hydroxylated hexagonal La₂O₃(0001) (10.0 OH/nm²), C atom (in C4H13N2OZr; bonded to 3 H and N; one of 4 alike) of the adsorbed product of the step O-Zr(NMe2)3* + H2O → O-Zr(NMe2)2(OH)* + HNMe2 (earlier: Zr(NMe2)4 binds at O-H and loses NMe2 as HNMe2), adsorbed at a surface density of 0.83 × 10¹⁴ per cm² / PBEsol ΔSCF on r²SCAN+rVV10 geometries (remark: its lab check passed, but had no case like this; one of several forms of this termination; the surface is metastable, as it has a lower form; the product may have lower forms; a little less sure, as it converged slowly) / C 1s binding energy (referenced to the vacuum level of the adsorbate-free surface, calibrated to one measured line) 289.13 eV
clean Pt(111) surface, C atom (in C4H10AlO; bonded to 3 H and Al) of the adsorbed product of the step AlMe2(OiPr) → AlMe(OiPr)* + Me*, adsorbed at a surface density of 0.94 × 10¹⁴ per cm² / PBEsol ΔSCF on r²SCAN+rVV10 geometries (remark: its lab check passed, but had no case like this; the program warned about the relaxation's electronic state; the product may have lower forms) / C 1s BE (vs. EF, one-point calibration to experiment) 282.97 eV
pristine monoclinic ZrO₂(1̄11), C atom (bonded to 3 H and N; C-N 1.47 Å; one of 9 alike) of intact adsorbed Ta(NMe2)5, adsorbed at a surface density of 0.75 × 10¹⁴ per cm² / PBEsol ΔSCF on r²SCAN+rVV10 geometries (remark: its lab check passed, but had no case like this; partly dissociated, with a bond stretched by over 18%) / C 1s binding energy (referenced to the vacuum level of the adsorbate-free surface, calibrated to one measured line) 290.27 eV
pristine monoclinic HfO₂(1̄11), C atom (in C3H9Si; bonded to 3 H and Si; one of 3 alike) of reacted SiMe3F (split into C3H9Si (on O) and F (on Hf)), adsorbed at a surface density of 0.76 × 10¹⁴ per cm² / r²SCAN ΔSCF on r²SCAN+rVV10 geometries (remark: its lab check passed, but had no case like this; other products may be lower) / C 1s binding energy (referenced to the vacuum level of the adsorbate-free surface, calibrated to one measured line) 289.28 eV
Si(100)-(2×1):H,OH with one of each on every dimer and all OH along the same edge of the row, C atom (in a molecule with no bond to the surface; bonded to H and 2 C; one of 4 alike) of intact adsorbed benzotriazole, adsorbed at a surface density of 0.85 × 10¹⁴ per cm² / PBEsol ΔSCF on r²SCAN+rVV10 geometries (remark: its lab check passed, but had no case like this; the surface is metastable, as it has a lower form) / C 1s binding energy (referenced to the vacuum level of the adsorbate-free surface, calibrated to one measured line) 290.02 eV
hydroxylated anatase TiO2(001), with 4.7 terminal OH per nm², C atom (bonded to 3 H and C; one of 3 alike) of intact adsorbed NEt3, coverage 0.78 per nm² / r²SCAN ΔSCF on r²SCAN+rVV10 geometries (remark: the real surface's full reconstruction is left out; at best metastable, as a reacted form is lower) / C 1s binding energy (referenced to the vacuum level of the adsorbate-free surface, calibrated to one measured line) 290.05 eV
α-cristobalite SiO2(101) with 4.9 single silanols per nm², C atom (in C13H17O4Zr; bonded to H, 2 C and Zr; C-C 1.41 to 1.42 Å, C-Zr 2.52 Å; one of 4 alike) of the adsorbed product of the step O-Zr(MeCp)2(OMe)* + O3 → O-Zr(MeCp)(OMe)(MeCpO3)* (earlier: Zr(MeCp)2Me(OMe) binds at O-H and loses Me as CH4), coverage 0.61 per nm² / HSE06 ΔSCF on r²SCAN+rVV10 geometries (remark: its lab check passed, but had no case like this; the product may have lower forms) / C 1s binding energy (referenced to the vacuum level of the adsorbate-free surface, calibrated to one measured line) 290.70 eV
a-InGaZnO₄ (6.9 OH/nm²), C atom (in C2H5Ga; bonded to 3 H and C) of the adsorbed product of the step O-H* + O-GaEt2* → (O)2GaEt* + C2H6 (earlier: GaEt3 binds at O-H and loses Et as C2H6), adsorbed at a surface density of 0.86 × 10¹⁴ per cm² / HSE06 ΔSCF on r²SCAN+rVV10 geometries (remark: its lab check passed, but had no case like this; one small patch, and a learned potential made the glass; the surface is metastable, as it has a lower form; the product may have lower forms) / C 1s binding energy (referenced to the vacuum level of the adsorbate-free surface, calibrated to one measured line) 289.33 eV